* PrNiPbH$_2$ [P6$_3$/mmc]: r²SCAN atomic volume 15 Å3/atom
* Ti$_2$NbC$_2$N (10-11) [P6$_3$/mmc]: GGA-PBEsol γ$_{surf}$ 2.7 J/m^2
* CaZnGaAs$_2$ [R-3m]: r²SCAN incompressibility 63 GPa
* silver niobate (AgNbO$_3$) [R3c]: G0W0@r²SCAN (with r²SCAN's spin-orbit coupling added) calculated lowest direct G₀W₀ quasiparticle gap including SOC 3.57 eV, calculated G0W0+SOC direct–fundamental gap difference 0.03 eV
* yttrium nitride (YN) [P6$_3$/mmc], temperature: 300, mass of: N, mass: 28.0: Boltzmann equation in the hybrid HSE06, with N's mass set to 28 average κ$_L$ at room temperature (HSE06 BTE, one element's mass modified) 38.42 W/(m·K), maximum directional κ$_{lat}$ at room temperature from the phonon BTE with HSE06 force constants and an artificial mass for one element 61.10 W/(m·K), phonon thermal conductivity κ$_{ph}$ in the lowest-κ direction at room temperature, from the Boltzmann equation with the HSE06 hybrid functional and a modified mass for one element 27.08 W/(m·K), HSE06 BTE anisotropy factor of κ$_{lat}$ (max/min over directions) at room temperature with the mass of one atomic species changed 2.26, isotopically pure κ$_{lat}$ at room temperature (orientational average, phonon BTE, HSE06, mass substitution on one element) 38.43 W/(m·K), phonon ⟨Γ/ω⟩ at room temperature (HSE06, BTE, modified mass for one element) 1.04 %
* YTc$_4$Si$_2$ [Cmmm]: GGA-PBEsol net magnetic moment μ 0.0 μB per atom
* V$_5$SiC$_2$ [I4/mcm]: r²SCAN ρ$_{calc}$ 6.01 g/cm3, E$_{compound}$ − E$_{competing}$ phases 16 meV per atom, cohesive energy per atom 6.02 eV per atom, DOS at E$_F$ 0.39 per eV per atom
* ordered PdTe$_{0.5}$S$_{0.5}$ [P-4m2]: r²SCAN enthalpy of formation -0.3 eV per atom